DFT results

GGA-PBEsol predicts that the (100) surface plane of Al3Ag [P4/nmm] (8.6 Å thick film) has a surface energy of 1.07 J/m2.
r2SCAN+rVV10 gives the (100) surface plane of NaO2Cl [C2/c] (5.8 Å thick film) a surface energy of 0.33 J/m2.
PET-OMat-S (machine-learned potential) gives the (100) surface plane of Ni2ScP2 [I4/mmm] (7.4 Å thick film) a surface energy of 1.46 J/m2.
WC gives the (010) surface plane of ZnCu5Sc6 [Cmmm] (20.5 Å thick film) (remark: doubtful: it includes the strain energy of another functional's geometry) a surface energy of 1.61 J/m2.
r²SCAN gives the (10-10) surface of MoPd5 [P-62m] (12.4 Å film) a surface energy of 1.85 J/m2.
GGA-PBEsol gives the (001) surface plane of Mo2WNb3 [Imma] (6.8 Å thick film) a surface energy of 3.04 J/m2.
rev-vdW-DF2 predicts that the (100) surface plane of Ga3In2As2Sb3 [Imm2] (6.5 Å thick film) (remark: doubtful: it includes the strain energy of another functional's geometry) has a surface energy of 0.57 J/m2.
HSE gives the (110) surface plane of Ga3PdSc4 [P4/mmm] (11.7 Å thick film) (remark: doubtful: it includes the strain energy of another functional's geometry) a surface energy of 1.28 J/m2.